Computed values

Formula  Symmetry  Functional  Shear elastic modulus [GPa]  Tensile modulus [GPa]
HgTiO3  R-3  r²SCAN+rVV10  23  65
Ca4SnO5  I4  r²SCAN+rVV10  59  149
half-Heusler TaIrGe  -  r²SCAN+rVV10  87  230
Sr2CaHf2Ta2O12  P1  r²SCAN  87  222
Ga3Hf4N4Cl4  P-1  r²SCAN+rVV10  17  45
Na4Ag3Al10Si4  I4/mmm  r²SCAN  32  80
CaBeGe  P4/nmm  r²SCAN  48  115
Li2YAg2Te4  P-3m1  r²SCAN+D4  14  36